Fe4GaS8 (space group F-43m, #216), double counting: fixed, bands: pbesol, kelvin: 600 by PBEsol+DMFT at 600 K with a fixed double counting → relative DMFT spectral weight of the magnetic ions at the poorer gap edge (taken as 0 for no gap or a gap set by a wide band) 0.00 %
LiBa3RuNb4O15 (space group Cm, #8) by PBEsol+DMFT at 600 K → relative DMFT spectral weight of the magnetic ions at the poorer gap edge (taken as 0 for no gap or a gap set by a wide band) 0.00 %
Co2RhPd2 (space group I4/mmm, #139), double counting: fixed, kelvin: 600 by PBEsol+DMFT at 600 K with a fixed double counting → relative DMFT spectral weight of the magnetic ions at the poorer gap edge (taken as 0 for no gap or a gap set by a wide band) 0.00 %, mean persistent Co moment (DMFT) 1.50 μ_B
V2Pd3 (space group Immm, #71) by PBEsol+DMFT at 600 K with a fixed double counting → relative DMFT spectral weight of the magnetic ions at the poorer gap edge (taken as 0 for no gap or a gap set by a wide band) 0.00 %